Simulation summary

Q: What does r²SCAN+rVV10 give for a bilayer of α-In2Se3 (fourfold side down) on α-In2Se3 (fourfold side up) sliding from AcBbA BcCaB to AcBbA CaAbC stacking (at +1% biaxial strain, sites lettered from the bottom, anions in capitals) (remark: this method missed its lab check; a layer's own planes slip at some shifts, so it may keep its form only by symmetry)?
A: The shear DW width (FK model) is 3.58 nm.

Q: What does r²SCAN+rVV10 give for a C atom (bonded to F and 2 C, and to Ru of the surface; one of 2 alike) of intact adsorbed hexafluorobutadiene on bare, unpassivated (110) RuAl (θ = 1.00 nm⁻²) (remark: at best metastable, as a reacted form is lower)?
A: The C–F bond length is 1.38 Å, the shortest C–C bond is 1.44 Å, the upper end of the C–C bond-length range is 1.46 Å, the C–Ru(surf) bond length is 2.15 Å and the Δz above the uppermost heavy atom of the adsorbate-free surface is 2.2 Å.

Task: estimate the ωB97M-V//ωB97X-D3(BJ) result for gaseous MgMe(OH) (name: hydroxo(methyl)magnesium).
Answer: cation energy change on optimisation from the neutral molecule's geometry -0.73 eV

Q: What does DFT-r2SCAN give for wurtzite GaN with Zn on 8.33% of the cation sites and Ti on 8.33% of the cation sites ((0001) film at 0% biaxial strain, one quasi-random Ga40Zn4Ti4N48 cell, single domain) (remark: the same calculation in r2SCAN+rVV10 missed its lab check)?
A: The effective piezoelectric coefficient d<sub>33</sub>,f of a clamped film along the film normal is 2.34 pm/V.

Task: estimate the optB88-vdW//r²SCAN+rVV10 result for the reaction benzotriazole → C6H5N3* (with its ring open) on bare W(110) (1.13 nm² cell) (remark: not checked against measurements).
Answer: reaction energy with the products still adsorbed, referenced to the separated reactants -4.33 eV

Task: estimate the PBE0-D3(BJ)//ωB97X-D3(BJ) result for the gas-phase dissociative ionization e⁻ + GaH2(OEt) → GaH(OEt) + H⁺ + 2 e⁻ (remark: not checked against measurements).
Answer: thermochemical threshold at 0 K 16.86 eV

Task: estimate the PBE0-D3(BJ)//ωB97X-D3(BJ) result for the gas-phase dissociation Co(PF3)2 → Co(PF3) + PF3 (remark: not checked against measurements; the double hybrid and the other functionals disagree).
Answer: dissociation energy at 0 K 1.50 eV

Q: What does r²SCAN+rVV10 give for a loss peak (mostly the O-H stretch of OH bonded to Si; the higher in wavenumber of 2 such) in the infrared difference spectrum (after less before, reacting groups only, field normal to the surface, 20 cm-1 line width) of the step O-H* + Si2Cl6 → O-Si(SiCl3)Cl2* + HCl (SiCl3 = trichlorosilyl) on a-SiO<sub>2</sub> (4.1 OH/nm²) (1.5 nm² surface cell) (remark: not checked against measurements; one small patch, and a learned potential made the glass; the product may have lower forms)?
A: The lost infrared intensity, normalised to one cell and quoted for a single line of matching height is 60 km/mol.

Q: What does DFT-r2SCAN give for a Ga atom (bonded to 5 O; 3.99 Å from the defect) at an O vacancy holding one H (charge +1; as H on metal; the missing O was bonded to 2 Ga and 1 Zn; nearest metals Ga at 1.8 Å, Zn at 1.9 Å, Zn at 2.5 Å, Ga at 3.2 Å and Zn at 3.6 Å) in amorphous Ga-Zn-O with Ga:Zn = 1:2 (remark: not checked against measurements; a learned potential made the glass; includes a lasting rearrangement of the glass; without the cell's charged background, about 0.2 eV higher per unit of positive charge; with the core hole its sign may differ)?
A: The ΔE<sub>B</sub>(Ga 1s, initial state) with respect to the pristine-film Ga average is 0.25 eV and the Ga 1s binding energy shift in the initial-state approximation, relative to the same atom without the defect is 0.11 eV.

Q: What does r²SCAN on r²SCAN+rVV10 geometries give for an O atom (in ClMoO2; bonded to Mo; one of 2 alike) of the adsorbed product of the step Si-H* + MoO2Cl2 → Si-MoO2Cl* + HCl on H-covered Si(100)-p(2×1) with all dimers doubly occupied (one H per dimer Si) (θ = 0.85 nm⁻²) (remark: the product may have lower forms; less sure, as electrons probably drifted into a level that the hole pulls down)?
A: The Q<sub>Bader</sub> of O (final state, incl. core-hole charge) is -0.58 e and the number of electrons gained by the adsorbate on core-hole formation from Bader analysis, which overestimates the charge transfer is 0.61.

Q: What does a mean-field microkinetic model on rev-vdW-DF2 (worse than guessing on published processes) give for thermal ALD of Rh on Rh(111) from Rh(acac)(CO)2, then B2H6 (doses: 10 Pa for 2 s then 100 Pa for 10 s, with 5 s purges, acac: acetylacetonate) (remark: this model missed its lab check; the model has no sink for the precursor's carbon, so any that stays limits growth; saturation is unsure, as dense layers rebuild the surface; unlimited, CVD-like growth from an endless supply of gas, with solid B favoured)?
A: The net number of Rh atoms deposited per unit area per cycle at 300 °C is 1.5 atoms/nm² and the net number of Rh atoms deposited per unit area per cycle at 400 °C is 46 atoms/nm².

Task: estimate the RPBE ΔSCF on r²SCAN+rVV10 geometries result for a surface Mo atom (bonded to H and 10 Mo, and to N of the adsorbate; 0.1 Å above the adsorbate-free surface's top heavy atom) beside the adsorbed product of the step N2H4 → NHNH2* + H* (N2H4 dissociates at a bond to H) on clean (110) surface of molybdenum (θ = 0.89 nm⁻²) (remark: the product may have lower forms).
Answer: binding energy of the Mo 3d5/2 photoemission line (zero at the Fermi level, calibrated using one measured line) 227.85 eV and E<sub>B</sub>(Mo 3d5/2) − E<sub>B</sub>(substrate Mo 3d5/2) -0.04 eV